DFT results

[r²SCAN] TiFe₂CoNi [#99]: net moment = 1.61 μB per atom
[r²SCAN] Fe₇Pt [#47], lattice parameters set to Fe₇Ni values: net moment = 2.44 μB per atom
[HSEsol] C₁₀H₂₂MnN₄O₁₆P₄ [#2], under 2.5 GPa: net moment = 0.09 μB per atom
[r²SCAN] KAgMnCl₆ [#149]: net moment = 0.33 μB per atom